Calculated properties

According to r2SCAN, an O atom (of a hydroxyl; neighbours In at 2.09 Å (which has 5 O), Zn at 2.09 Å (4 O), In at 2.27 Å (6 O); H at 1.001 Å; 1.0 Å from the defect) at interstitial H (charge +1; as a hydroxyl; nearest metals In at 2.4 Å, In at 2.7 Å, Zn at 2.8 Å, Ga at 2.8 Å and In at 2.9 Å) in amorphous InGaZnO4 (remark: such values missed their lab check; a learned potential made the glass) has a nuclear quadrupole coupling constant C_Q of ¹⁷O of -4.07 MHz and an asymmetry ηQ of the quadrupole coupling tensor of 0.73.

At the LAK on r2SCAN geometries level, an O atom (bonded to 1 In, 1 Ga and 2 Zn; 3.76 Å from the defect) at interstitial H (charge -1; as H on metal; nearest metals Zn at 1.8 Å, In at 1.9 Å, Ga at 2.7 Å, In at 3.2 Å and Ga at 3.2 Å) in a-InGaZnO (In:Ga:Zn = 1:3:2) (remark: such values missed their lab check; a learned potential made the glass; usually not the lowest form at this charge) shows a nuclear quadrupole coupling constant C_Q of ¹⁷O of -3.54 MHz.

At the r2SCAN level, an O atom (bonded to 2 In and 2 Ga; 3.49 Å from the defect) at an O vacancy (charge +2; the missing O was bonded to 3 In and 1 Ga; nearest metals Ga at 2.1 Å, In at 2.4 Å, In at 2.6 Å, Ga at 3.2 Å and In at 3.3 Å) in non-crystalline In-Ga oxide of metal composition In:Ga = 2:1 (remark: such values missed their lab check; a learned potential made the glass) shows a nuclear quadrupole coupling constant C_Q of ¹⁷O of 3.41 MHz and an asymmetry ηQ of the quadrupole coupling tensor of 0.69.

At the HSE06 on r2SCAN geometries level, an O atom (bonded to 3 In and 1 Zn; 3.21 Å from the defect) at interstitial H (charge -1; as H on metal; nearest metals Zn at 1.7 Å, In at 2.3 Å, In at 2.4 Å, In at 2.5 Å and In at 3.0 Å) in amorphous In-Ga-Zn oxide (In:Ga:Zn = 4:1:1) (remark: such values missed their lab check; a learned potential made the glass; usually not the lowest form at this charge; includes a lasting rearrangement of the glass) shows a nuclear quadrupole coupling constant C_Q of ¹⁷O of 2.28 MHz.

At the r2SCAN level, an O atom (of a hydroxyl; neighbours Zn at 1.99 Å (which has 4 O), Zn at 2.02 Å (4 O), Zn at 2.14 Å (4 O); H at 0.966 Å; 0.97 Å from the defect) at interstitial H (charge -1; as a hydroxyl; nearest metals Zn at 2.5 Å, Zn at 2.5 Å, Zn at 2.5 Å, Ga at 3.2 Å and Ga at 3.2 Å) in a-InGaZnO (In:Ga:Zn = 1:2:1) (remark: such values missed their lab check; a learned potential made the glass; metals trap two of the electrons, and in HSE06 such forms are almost never as stable as charge +1; includes a lasting rearrangement of the glass) shows a nuclear quadrupole coupling constant C_Q of ¹⁷O of -6.43 MHz and an asymmetry ηQ of the quadrupole coupling tensor of 0.22.

At the LAK on r2SCAN geometries level, an O atom (bonded to 1 In and 2 Ga; 2.98 Å from the defect) at an O vacancy (charge +2; the missing O was bonded to 1 In and 3 Ga; nearest metals In at 2.0 Å, Ga at 2.3 Å, Ga at 2.5 Å, Ga at 2.6 Å and Ga at 2.9 Å) in non-crystalline In-Ga oxide of metal composition In:Ga = 1:1 (remark: such values missed their lab check; a learned potential made the glass) shows a nuclear quadrupole coupling constant C_Q of ¹⁷O of 5.05 MHz.

According to HSE06 on r2SCAN geometries, an O atom (bonded to 2 In and 1 Ga; 3.59 Å from the defect) at interstitial H (charge -1; as a hydroxyl; nearest metals Ga at 2.5 Å, Ga at 2.5 Å, Ga at 2.7 Å, Ga at 3.0 Å and Ga at 3.1 Å) in non-crystalline In-Ga oxide of metal composition In:Ga = 1:5 (remark: such values missed their lab check; a learned potential made the glass; metals trap two of the electrons, and in HSE06 such forms are almost never as stable as charge +1; includes a lasting rearrangement of the glass) has a nuclear quadrupole coupling constant C_Q of ¹⁷O of 4.96 MHz.

At the HSE06 on r2SCAN geometries level, an O atom (bonded to 3 Ga; 3.16 Å from the defect) at an O vacancy holding two H (charge 0; as two H on metals; the missing O was bonded to 1 In and 2 Ga; nearest metals Ga at 2.1 Å, Ga at 2.4 Å, In at 2.5 Å, Ga at 2.9 Å and Ga at 3.3 Å) in a-InGaZnO (In:Ga:Zn = 1:4:1) (remark: such values missed their lab check; a learned potential made the glass) shows a nuclear quadrupole coupling constant C_Q of ¹⁷O of 5.05 MHz.

At the r2SCAN level, an O atom (bonded to 1 In, 1 Ga and 2 Zn at 1.85 to 2.27 Å) in a-InGaZnO (In:Ga:Zn = 1:1:2) (defect-free, quenched sample 2) (remark: such values missed their lab check; a learned potential made the glass) shows a nuclear quadrupole coupling constant C_Q of ¹⁷O of 3.07 MHz and an asymmetry ηQ of the quadrupole coupling tensor of 0.65.

According to HSE06 on r2SCAN geometries, an O atom (bonded to 1 In, 1 Ga and 1 Zn; 3.95 Å from the defect) at interstitial H (charge -1; as a hydroxyl; nearest metals In at 2.4 Å, Zn at 2.5 Å, In at 2.6 Å, Zn at 2.6 Å and Ga at 3.5 Å) in a-InGaZnO (In:Ga:Zn = 1:1:4) (remark: such values missed their lab check; a learned potential made the glass; it may ionize in a larger cell; metals trap two of the electrons, and in HSE06 such forms are almost never as stable as charge +1) has a nuclear quadrupole coupling constant C_Q of ¹⁷O of 4.59 MHz.

At the HSE06 on r2SCAN geometries level, an O atom (bonded to 3 In and 1 Zn; 2.71 Å from the defect) at an O vacancy holding two H (charge 0; as two H on metals; the missing O was bonded to 3 In; nearest metals In at 2.0 Å, In at 2.1 Å, In at 2.3 Å, In at 2.8 Å and In at 3.3 Å) in non-crystalline In-Zn oxide of metal composition In:Zn = 5:1 (remark: such values missed their lab check; a learned potential made the glass) shows a nuclear quadrupole coupling constant C_Q of ¹⁷O of -1.63 MHz.

At the HSE06 on r2SCAN geometries level, an O atom (bonded to 1 In, 1 Ga and 1 Zn; 2.85 Å from the defect) at an O vacancy (charge 0; the missing O was bonded to 1 In and 2 Ga; nearest metals In at 1.5 Å, Ga at 1.7 Å, Ga at 2.8 Å, Zn at 3.2 Å and Zn at 3.3 Å) in a-InGaZnO (In:Ga:Zn = 2:1:1) (remark: such values missed their lab check; a learned potential made the glass) shows a nuclear quadrupole coupling constant C_Q of ¹⁷O of 5.39 MHz.

At the HSE06 on r2SCAN geometries level, an O atom (bonded to 4 In at 2.06 to 2.52 Å) in In2O3 (amorphous) (defect-free, quenched sample 4) (remark: such values missed their lab check; a learned potential made the glass; the sign means little, as η is near 1) shows a nuclear quadrupole coupling constant C_Q of ¹⁷O of 3.59 MHz.

According to HSE06 on r2SCAN geometries, an O atom (bonded to 1 In and 3 Zn; 2.70 Å from the defect) at an O vacancy (charge 0; the missing O was bonded to 2 In and 2 Zn; nearest metals Zn at 1.6 Å, In at 2.0 Å, Zn at 2.2 Å, In at 2.6 Å and Zn at 2.7 Å) in non-crystalline In-Zn oxide of metal composition In:Zn = 1:3 (remark: such values missed their lab check; a learned potential made the glass; it may ionize in a larger cell) has a nuclear quadrupole coupling constant C_Q of ¹⁷O of 2.04 MHz.

At the HSE06 on r2SCAN geometries level, an O atom (of a hydroxyl; neighbours Zn at 2.03 Å (which has 4 O), In at 2.36 Å (6 O), In at 2.39 Å (6 O); H at 0.969 Å; 0.97 Å from the defect) at interstitial H (charge +1; as a hydroxyl; nearest metals Zn at 2.4 Å, In at 2.7 Å, Ga at 2.8 Å, In at 2.8 Å and Zn at 3.0 Å) in amorphous In-Ga-Zn oxide (In:Ga:Zn = 5:1:3) (remark: such values missed their lab check; a learned potential made the glass) shows a nuclear quadrupole coupling constant C_Q of ¹⁷O of -6.12 MHz and an asymmetry ηQ of the quadrupole coupling tensor of 0.57.

At the r2SCAN level, an O atom (bonded to 3 In and 1 Ga; 3.46 Å from the defect) at interstitial H (charge +1; as a hydroxyl; nearest metals In at 2.6 Å, In at 2.7 Å, Zn at 2.7 Å, Zn at 2.8 Å and Zn at 3.0 Å) in amorphous In-Ga-Zn oxide (In:Ga:Zn = 2:1:2) (remark: such values missed their lab check; a learned potential made the glass; the sign means little, as η is near 1) shows a nuclear quadrupole coupling constant C_Q of ¹⁷O of 1.87 MHz and an asymmetry ηQ of the quadrupole coupling tensor of 0.91.

At the LAK on r2SCAN geometries level, an O atom (bonded to 2 Ga and 1 Zn; 3.61 Å from the defect) at interstitial H (charge -1; as H on metal; nearest metals Zn at 1.6 Å, In at 2.3 Å, In at 2.6 Å, Ga at 3.4 Å and In at 3.6 Å) in amorphous In-Ga-Zn oxide (In:Ga:Zn = 2:2:1) (remark: such values missed their lab check; a learned potential made the glass; usually not the lowest form at this charge) shows a nuclear quadrupole coupling constant C_Q of ¹⁷O of 4.55 MHz.

According to LAK on r2SCAN geometries, an O atom (bonded to 2 Ga and 1 Zn; 2.89 Å from the defect) at interstitial H (charge -1; as a hydroxyl; nearest metals Ga at 2.2 Å, Ga at 2.4 Å, Zn at 2.4 Å, Zn at 2.6 Å and Zn at 2.7 Å) in non-crystalline Ga-Zn oxide of metal composition Ga:Zn = 1:1 (remark: such values missed their lab check; a learned potential made the glass; metals trap two of the electrons, and in HSE06 such forms are almost never as stable as charge +1; includes a lasting rearrangement of the glass) has a nuclear quadrupole coupling constant C_Q of ¹⁷O of 5.93 MHz.

At the r2SCAN level, an O atom (bonded to 4 In; 3.98 Å from the defect) at interstitial H (charge -1; as H on metal; nearest metals In at 1.9 Å, In at 2.2 Å, In at 2.5 Å, In at 3.4 Å and In at 3.6 Å) in a-InGaZnO (In:Ga:Zn = 10:1:1) (remark: such values missed their lab check; a learned potential made the glass; usually not the lowest form at this charge; includes a lasting rearrangement of the glass) shows a nuclear quadrupole coupling constant C_Q of ¹⁷O of -3.11 MHz and an asymmetry ηQ of the quadrupole coupling tensor of 0.31.

According to HSE06 on r2SCAN geometries, an O atom (bonded to 2 Ga and 1 Zn; 2.53 Å from the defect) at an O vacancy holding two H (charge +2; as one H on metal and a hydroxyl; the missing O was bonded to 3 Ga; nearest metals Ga at 1.6 Å, Ga at 2.0 Å, Ga at 2.3 Å, Zn at 3.1 Å and Ga at 3.2 Å) in non-crystalline Ga-Zn oxide of metal composition Ga:Zn = 2:1 (remark: such values missed their lab check; a learned potential made the glass) has a nuclear quadrupole coupling constant C_Q of ¹⁷O of 5.85 MHz.

According to LAK on r2SCAN geometries, an O atom (bonded to 1 Ga and 2 Zn; 3.11 Å from the defect) at an O vacancy (charge 0; the missing O was bonded to 2 In and 1 Zn; nearest metals In at 1.3 Å, In at 2.2 Å, Zn at 2.8 Å, Ga at 3.2 Å and In at 3.5 Å) in a-InGaZnO (In:Ga:Zn = 3:1:1) (remark: such values missed their lab check; a learned potential made the glass; includes a lasting rearrangement of the glass) has a nuclear quadrupole coupling constant C_Q of ¹⁷O of 4.03 MHz.

At the HSE06 on r2SCAN geometries level, an O atom (bonded to 2 In and 2 Zn; 1.86 Å from the defect) at interstitial H (charge +1; as a hydroxyl; nearest metals Zn at 2.5 Å, In at 2.5 Å, In at 2.7 Å, In at 2.7 Å and In at 2.8 Å) in non-crystalline In-Zn oxide of metal composition In:Zn = 1:2 (remark: such values missed their lab check; a learned potential made the glass) shows a nuclear quadrupole coupling constant C_Q of ¹⁷O of -3.33 MHz.

According to r2SCAN, an O atom (bonded to 3 In and 1 Ga at 1.87 to 2.56 Å) in amorphous In-Ga oxide (In:Ga = 3:1) (defect-free, quenched sample 2) (remark: such values missed their lab check; a learned potential made the glass) has a nuclear quadrupole coupling constant C_Q of ¹⁷O of 3.28 MHz and an asymmetry ηQ of the quadrupole coupling tensor of 0.31.

According to r2SCAN, an O atom (neighbours Ga at 1.82 Å (which has 4 O), Ga at 1.85 Å (4 O), In at 2.07 Å (5 O); 2.33 Å from the defect) at an O vacancy (charge +2; the missing O was bonded to 2 In, 1 Ga and 1 Zn; nearest metals Ga at 2.0 Å, In at 2.1 Å, In at 2.5 Å, Zn at 2.6 Å and Zn at 3.2 Å) in a-InGaZnO (In:Ga:Zn = 4:2:3) (remark: such values missed their lab check; a learned potential made the glass) has a nuclear quadrupole coupling constant C_Q of ¹⁷O of 4.62 MHz and an asymmetry ηQ of the quadrupole coupling tensor of 0.61.

According to LAK on r2SCAN geometries, an O atom (bonded to 2 In and 2 Zn; 3.01 Å from the defect) at interstitial H (charge -1; as a hydroxyl; nearest metals In at 2.5 Å, Zn at 2.7 Å, In at 2.8 Å, In at 2.8 Å and In at 3.1 Å) in a-InGaZnO (In:Ga:Zn = 2:1:3) (remark: such values missed their lab check; a learned potential made the glass; it may ionize in a larger cell; metals trap two of the electrons, and in HSE06 such forms are almost never as stable as charge +1; includes a lasting rearrangement of the glass) has a nuclear quadrupole coupling constant C_Q of ¹⁷O of 3.42 MHz.

At the r2SCAN level, an O atom (bonded to 3 In and 1 Zn; to 2 In and 2 Zn without the defect; 2.70 Å from the defect) at interstitial H (charge -1; as H on metal; nearest metals Zn at 1.6 Å, Zn at 1.8 Å, In at 2.6 Å, In at 2.8 Å and Zn at 3.2 Å) in non-crystalline In-Zn oxide of metal composition In:Zn = 1:1 (remark: such values missed their lab check; a learned potential made the glass; usually not the lowest form at this charge; includes a lasting rearrangement of the glass) shows a nuclear quadrupole coupling constant C_Q of ¹⁷O of 2.16 MHz and an asymmetry ηQ of the quadrupole coupling tensor of 0.55.